Zn4SSeTe2 [Cm, monoclinic] / DFT (PBEsol) / mean electron mass 0.10 m_e
Ga2GeSe [I-42d], at 4 GPa / DFT-LDA / computed band gap 0.73 eV
KZnSH [R-3m, rhombohedral] / PET-MAD-S 1.6 (machine-learned potential) / shear modulus (Hill average) 22.55 GPa / Young's modulus (Hill average) 55.99 GPa / elastic constant C11 73.99 GPa / elastic constant C12 27.38 GPa / elastic constant C13 22.50 GPa / elastic constant C33 44.18 GPa
CaAl2As2 [R-3m], on the lattice of CaIn2As2 / HSE06 hybrid DFT / computed band gap 0.63 eV
NbWSSe3 [P3m1, trigonal], biaxially strained by +1.6% in the (0001) plane, cell otherwise fixed / r2SCAN+D3(BJ) (remark: without LO-TO splitting) / top optical phonon 374 cm-1
BaSrZr2O6 [Imm2, orthorhombic] / DFT (PBEsol) / energy of formation -3.37 eV/atom
AgAuSn [R-3m] / r2SCAN+rVV10 (remark: doubtful: it includes the strain energy of another functional's geometry) / energy of formation -0.03 eV/atom
Ag3SiF7 [Cm, monoclinic], (100) biaxial strain, ε = +4.5% / DD-r2SCANH+SOC / computed band gap 5.15 eV
Ga7N2P2As3 [R3m, rhombohedral], (0001) biaxial strain, ε = -0.75% / PET-OMat-S (machine-learned potential) / volume 19.2 Å³/atom
BeCdZn2Se4 [R3m] / r2SCAN meta-GGA / lowest optical phonon at the zone centre (negative if imaginary) 33.53 cm⁻¹ / mean electronic relative permittivity 6.257 / long-wavelength refractive index (mean over directions) 2.501
CdMgSSe [R3m, rhombohedral] / MACE-MPA-0 (machine-learned potential) (remark: without LO-TO splitting) / top optical phonon 349 cm-1
Cu2SnTe3 [Imm2, orthorhombic], at 3 gigapascals / PET-OMat-S (machine-learned potential) (remark: without LO-TO splitting) / top optical phonon 194 cm-1
AlBN2 [Cm], +1% biaxial strain in the (010) plane, other dimensions held / rev-vdW-DF2 / computed band gap 2.16 eV
Cd3Hg2S4Te [Imm2, orthorhombic], biaxially strained by +3% in the (100) plane, cell otherwise fixed / r2SCAN+SOC / computed band gap 0.00 eV
Li2Tl2STe3 [C2, monoclinic], biaxially strained by +1% in the (001) plane, cell otherwise fixed / DFT (PBEsol) (remark: without LO-TO splitting) / top optical phonon 373 cm-1
ZrNi5 [Cmmm, orthorhombic], +0.8% uniaxial strain parallel to [010] / r2SCAN meta-GGA / lowest optical phonon at the zone centre (negative if imaginary) 135.7 cm⁻¹
ZnCrF6 [R-3, rhombohedral], +2.4% uniaxial strain parallel to [0001] / MACE-MPA-0 (machine-learned potential) / volume 13.7 Å³/atom
TiGeO4 [Cmmm, orthorhombic] / DFT-LDA / computed smallest direct gap 1.250 eV
Hg3Zn2Se5 [R3m, rhombohedral] / DFT (PBEsol) / lowest optical phonon at the zone centre (negative if imaginary) 18.75 cm⁻¹
MnPtCu2 [I4/mmm, tetragonal], +1.5% uniaxial strain parallel to [110] / HSE06 hybrid DFT / net moment 1.13 μB/atom
GaAl3N2P2 [P3m1, trigonal], (0001) biaxial strain, ε = +1.5% / vdW-DF2 / volume 16.8 Å³/atom
Nb4B2SnTe [P-6m2], +2.4% uniaxial strain along [11-20], other dimensions held / HSE06 hybrid DFT / density of states within about 0.2 eV of the Fermi level 0.342 states/eV per atom / energy relative to the unstrained cell 7.608 meV/atom / uniaxial stress, positive in tension 5.875 GPa
MgZn2Se2Te [Imm2] / DFT (PBEsol) (remark: without LO-TO splitting) / top optical phonon 279 cm-1
Sr2Pt2Sn [Immm, orthorhombic] / DFT (PBEsol) / phonon-limited resistivity at 300 K 31.8 μΩ cm